DFT results

With SCAN, we obtain for C10H24N2NiO6 (space group C2) a maximum site-projected spin moment of 1.682 μB.
With r2SCAN, we obtain for the barium ruthenium nickel oxide BaRuNi<sub>3</sub>O<sub>8</sub> (space group R-3m, rhombohedral) a maximum site-projected spin moment of 1.935 μB.
Calculations on Cu2GaFeO4 (space group P-6m2) (+1.5% shear strain between [1-100] and [0001]) with r2SCAN yield a maximum site-projected spin moment of 4.030 μB, an energy relative to the unstrained structure of 0.223 meV atom⁻¹ and a τ of 0.395 GPa.
Calculations on Ag₃RuF₇ (space group #8) with revPBE0 yield a maximum site-projected spin moment of 1.377 μB.
Calculations on C<sub>14</sub>H<sub>16</sub>Cu<sub>2</sub>N<sub>8</sub>S<sub>4</sub> (space group P-1, triclinic) (1 GPa) with HLE16 yield a maximum site-projected spin moment of 0.330 μB.
With r2SCAN, we obtain for the Mo-Fe compound Mo<sub>3</sub>Fe (space group Pm-3n, cubic) a maximum site-projected spin moment of 2.607 μB, a Poisson's ratio ν<sub>H</sub> in the Hill approximation of 0.300, a longitudinal wave velocity of the polycrystalline aggregate of 6.271 km/s, a transverse wave speed c<sub>T</sub> in a polycrystalline solid of 3.350 km/s and a Debye temperature from elastic constants of 454.6 K.
Calculations on CaReF6 (space group R-3) (-2.4% uniaxial strain along [0001]) with PBEsol yield a maximum site-projected spin moment of 2.348 μB and a median energy of optical excitations of 10.73 eV.
Calculations on As2 La2 Mn1 S2 Zn1 (space group P-4m2, tetragonal) (+0.5% biaxial strain parallel to (100)) with PBEsol yield a maximum site-projected spin moment of 3.656 μB, an energy relative to the unstrained structure of 0.163 meV atom⁻¹ and an average in-plane stress (tensile positive) of 0.360 GPa.
Calculations on TiBi2FeO6 (space group R-3) (+3% biaxial strain in the (0001) plane, other dimensions held) with r2SCAN yield a maximum site-projected spin moment of 3.673 μB, an energy relative to the unstrained structure of 20.38 meV atom⁻¹ and an average in-plane stress (tensile positive) of 8.483 GPa.
Calculations on the rubidium sodium iridium fluoride RbNaIrF<sub>6</sub> (space group P312, trigonal) with WC yield a maximum site-projected spin moment of 0.700 μB.
With PBEsol+SOC, we obtain for Ag2MnF6 (space group C2/m) a maximum site-projected spin moment of 2.766 μB and a largest orbital moment magnitude on any atom of 0.031 μB.
Calculations on the thallium manganese tin telluride Tl<sub>2</sub>MnSnTe<sub>4</sub> (space group I-42m, tetragonal) (+2% biaxial strain parallel to (001)) with TPSS yield a maximum site-projected spin moment of 4.213 μB.
With PBEsol, we obtain for the Nb-Co-Cu compound NbCoCu<sub>4</sub> (space group F-43m, cubic) (in the unit cell of NbIrCu<sub>4</sub>) a maximum site-projected spin moment of 0.380 μB, a Poisson's ratio ν<sub>H</sub> in the Hill approximation of 0.321, a longitudinal wave velocity of the polycrystalline aggregate of 5.331 km/s, a transverse wave speed c<sub>T</sub> in a polycrystalline solid of 2.736 km/s, a Debye temperature from elastic constants of 393.4 K and a spin polarisation in the vicinity of the Fermi level of 10.91 %.
With TPSSh, we obtain for the magnesium vanadium iodide MgVI<sub>4</sub> (space group C2/m, monoclinic) (ferromagnetic alignment) a maximum site-projected spin moment of 2.658 μB.
Calculations on the iron palladium selenide FePdSe<sub>4</sub> (space group C2/m, monoclinic) (ferromagnetic alignment) with rev-vdW-DF2+SOC yield a maximum site-projected spin moment of 1.233 μB and a largest orbital moment magnitude on any atom of 0.080 μB.
Calculations on the Fe-Ni compound Fe<sub>4</sub>Ni<sub>3</sub> (space group I4/mmm, tetragonal) (uniaxial [001] strain of -3.6%) with PBEsol yield a maximum site-projected spin moment of 2.397 μB, an energy relative to the unstrained structure of 10.14 meV atom⁻¹ and a σ<sub>uniaxial</sub> (tensile > 0) of -7.516 GPa.
With rVV10+SOC, we obtain for Mg4 Mn1 S1 Te4 (space group I-4, tetragonal) a maximum site-projected spin moment of 4.170 μB and a largest orbital moment magnitude on any atom of 0.034 μB.
Calculations on CeAg2In (space group Fm-3m) with r2SCAN yield a maximum site-projected spin moment of 0.607 μB. In experiments on CeAg2In (Fm-3m), the ordered moment is 0.95 μB (L21 Heusler, for Ce, 2 K, neutron diffraction).
With mBJ, we obtain for the lanthanum iron aluminum oxide La<sub>2</sub>FeAlO<sub>6</sub> (space group C2/m, monoclinic) a maximum site-projected spin moment of 4.124 μB.
With WC, we obtain for the platinum copper fluoride PtCuF<sub>4</sub> (space group Immm, orthorhombic) (remark: doubtful: the smearing may have much effect on the result) a maximum site-projected spin moment of 0.000 μB.
With vdW-DF2, we obtain for the zinc manganese oxide ZnMnO<sub>3</sub> (space group Cmcm, orthorhombic) a maximum site-projected spin moment of 2.459 μB.
Calculations on VSn2PtSe8 (space group P3m1) with HSE06 yield a maximum site-projected spin moment of 1.548 μB.
Calculations on uranium sesquinitride (U<sub>2</sub>N<sub>3</sub>) (space group P-3m1, trigonal) with PBEsol (remark: doubtful) yield a maximum site-projected spin moment of 1.107 μB.
Calculations on As2 Ba3 Cr2 O5 Sc2 (space group I4/mmm, tetragonal) with HSE06 yield a maximum site-projected spin moment of 3.499 μB.